DFT results

| Formula | Space group | System | Functional | Result |
|---|---|---|---|---|
| Au3In3N2Sb2 | P4mm | on the lattice of Au3In3N2Bi2 | DFT-PBE | electronic DOS in a window of about ±0.2 eV centered on the Fermi energy 0.471 states/eV per atom |
| VTiTa2C4 | Pmmm | (010) biaxial strain, ε = +0.8% | DFT-PBE | electronic DOS in a window of about ±0.2 eV centered on the Fermi energy 0.381 states/eV per atom |
| α-MoSi2 | I4/mmm | +1.5% biaxial strain in the (110) plane, other dimensions held | DFT-PBE | electronic DOS in a window of about ±0.2 eV centered on the Fermi energy 0.094 states/eV per atom; strain energy 9.792 meV atom⁻¹; mean biaxial stress (tension positive) 7.558 GPa |
| cubic BaFeO3 | Pm-3m | -1% biaxial strain in the (001) plane | DFT-r2SCAN | electronic DOS in a window of about ±0.2 eV centered on the Fermi energy 0.154 states/eV per atom; spin polarisation near the Fermi level 33.01 %; largest local spin magnetic moment μ_spin 3.370 μB |
| HfWO4 | Cmmm | - | DFT-PBE | electronic DOS in a window of about ±0.2 eV centered on the Fermi energy 0.704 states/eV per atom |
| Zr4Cu4HgGe | Cmmm | +1% biaxial strain in the (010) plane | DFT-PBEsol | electronic DOS in a window of about ±0.2 eV centered on the Fermi energy 0.811 states/eV per atom; strain energy 1.956 meV atom⁻¹; mean biaxial stress (tension positive) 1.895 GPa |
| YTlGe | Cmcm | - | DFT (LDA) | electronic DOS in a window of about ±0.2 eV centered on the Fermi energy 0.458 states/eV per atom |
| TiNaNBr | R3m | (0001) biaxial strain, ε = -1.5% | optB86b-vdW | electronic DOS in a window of about ±0.2 eV centered on the Fermi energy 0.364 states/eV per atom; average Fermi velocity 1.665 10⁵ m/s; spin polarisation near the Fermi level 25.99 %; largest local spin magnetic moment μ_spin 0.742 μB; strain energy 5.020 meV atom⁻¹; mean biaxial stress (tension positive) -3.201 GPa |
| Pb5AgLa | P4/mmm | - | DFT-PBEsol | electronic DOS in a window of about ±0.2 eV centered on the Fermi energy 0.455 states/eV per atom |
| B2 GaNi | - | - | DFT (LDA) | electronic DOS in a window of about ±0.2 eV centered on the Fermi energy 0.456 states/eV per atom; average Fermi velocity 6.729 10⁵ m/s; orientationally averaged unscreened plasma frequency 7.057 eV; orientationally averaged ρλ figure of merit 7.196 10⁻¹⁶ Ω m² |
| MoTa3Si4 | Pm | - | DFT-PBE | electronic DOS in a window of about ±0.2 eV centered on the Fermi energy 0.554 states/eV per atom |
| LiPb | Fd-3m | on the lattice of LiIn | DFT-PBE | electronic DOS in a window of about ±0.2 eV centered on the Fermi energy 0.347 states/eV per atom; average Fermi velocity 7.135 10⁵ m/s |
| Pt7Cu3 | C2 | - | revPBE | electronic DOS in a window of about ±0.2 eV centered on the Fermi energy 1.202 states/eV per atom |
| Ir2Sr | Fd-3m | - | DFT-r2SCAN | electronic DOS in a window of about ±0.2 eV centered on the Fermi energy 0.959 states/eV per atom |
| TiHI | P6_3/mmc | - | DFT-PBE | electronic DOS in a window of about ±0.2 eV centered on the Fermi energy 0.989 states/eV per atom; spin polarisation near the Fermi level 99.64 %; largest local spin magnetic moment μ_spin 1.308 μB |
| PdNi3Ge2Si2 | Pm | - | DFT-PBEsol | electronic DOS in a window of about ±0.2 eV centered on the Fermi energy 0.278 states/eV per atom |